Q: What does HSE06 give for substitutional Cd on the Ga site next to substitutional Ca on the Ga site (Cd(Ga)–Ca(Ga)) in alpha-gallium nitride (charge +1, spin 3/2, about C1 symmetry, nucleus: Ga with 4 N at 1.91 to 1.95 Å, 4.09 Å from the atom with the most spin) (remark: a state with opposed spins is lower; the ground state is unsure; the isotropic part lacks core polarization)?
A: The principal ⁶⁹Ga hyperfine value (smallest in size) is -32.2 MHz, the principal ⁶⁹Ga hyperfine value (middle in size) is -33.1 MHz and the principal ⁶⁹Ga hyperfine value (largest in size) is -33.9 MHz.